DFT results

Task: estimate the MACE-MPA-0+D3(BJ) (machine-learned potential) result for yttrium indium bromide (YInBr6) (C2, monoclinic).
Answer: energy of formation -1.68 eV/atom

Q: What does DFT (r2SCAN) give for KRbCdFCl3 (Imm2)?
A: The energy of formation is -2.12 eV/atom.

Task: estimate the DFT (PBEsol) result for cesium lithium zinc oxide (CsLiZnO2) (P3m1, trigonal).
Answer: energy of formation -1.46 eV/atom

Task: estimate the DFT (PBEsol) result for NbTaCN (R3m, rhombohedral).
Answer: energy of formation -0.93 eV/atom

Q: What does DFT (PBEsol) give for BaSrBi2O2Te3 (Cm)?
A: The energy of formation is -1.40 eV/atom.

Task: estimate the PET-OMat-S (machine-learned potential) result for intermetallic Hf2TaMo3 (P4mm, tetragonal).
Answer: energy of formation -0.08 eV/atom

Q: What does SCAN+rVV10 give for intermetallic NbPt (P2/m, monoclinic)?
A: The energy of formation is -0.89 eV/atom.

Q: What does r2SCAN+SOC give for Ga7NSb6 (R3m, rhombohedral) (remark: doubtful: it includes the strain energy of another functional's geometry)?
A: The energy of formation is -0.05 eV/atom.